formula & space group & functional & result \\
\hline
C14H8Li2O4 & P21/c & r2SCAN+rVV10 & slope of Eg versus pressure -28.2 meV/GPa; calculated hydrostatic deformation potential of the gap (dE_g/dlnV) 0.51 eV; calculated derivative of the smallest direct gap with respect to ln V 0.33 eV; incompressibility K 18.1 GPa \\
Hf4AlGe & #97 & DFT (r2SCAN) & intraband plasma frequency 3.12 eV; Fermi velocity vF (rms) 3.49 ×10⁵ m/s; ρ0 × λ 18.8 ×10⁻¹⁶ Ω m²; lowest Drude plasma frequency 2.78 eV; largest principal value of ωp 3.70 eV; resistivity × MFP along the best axis 12.9 ×10⁻¹⁶ Ω m² \\
AuGaTe2 & #33 & hybrid DFT (HSE06) & calculated band gap 0.46 eV \\
La2Mg3Ge6 & #63 & DFT (r2SCAN) & V/N 22.3 Å³ per atom \\
Cs2Zn(CO3)2 & #166 & r2SCAN+rVV10 & ab-plane hole mass 1.5 m0 \\
TlTa(AsO4)2 & P-3m1 & DFT (r2SCAN) & electron mass m* in the basal (ab) plane 0.58 m0 \\
Y5GaS4 & #87 & DFT (r2SCAN) & electric field gradient Vzz at Ga 2.27 ×10²¹ V/m²; EFG asymmetry parameter η at the Ga site 0.00; magnitude of the Ga quadrupole coupling constant 9.40 MHz; highest Ga NQR frequency 4.70 MHz; electric field gradient Vzz at S 0.83 ×10²¹ V/m²; EFG asymmetry parameter η at the S site 0.95 \\
C18H14ClF3O2 & #4 & r2SCAN+SOC & SOC-induced valence-band spin splitting 0.00 meV; conduction band spin-splitting energy 0.00 meV \\
Pd5CdSe & #123 & hybrid DFT (HSE06) & calculated band gap 0.00 eV \\
Y3CuSnSe7 & #173 & DFT (r2SCAN) & C11 96.7 GPa; C12 38.9 GPa; C13 39.6 GPa; C33 65.6 GPa; C44 25.2 GPa \\
Lu2W3O12 & #15 & DFT (r2SCAN) & calculated Eg^dir 4.21 eV; calculated band gap including spin-orbit coupling 4.12 eV \\
Tl2U3TaO12 & #2 & r2SCAN+U & volume magnetization μ0M 0.035 T \\